Computed values

crystal; symmetry; functional; result
Cu1 Ta2 W2; C2/m; r2SCAN; density of states within about 0.2 eV of the Fermi level 0.801 states/eV per atom
YLuV2O8; I-4; TASK; theoretical smallest direct gap 3.398 eV